Calculated properties

crystal	space group	method	net moment [μB per atom]
MnCaO4	I4_1/amd, no. 141	r2SCAN+U	0.17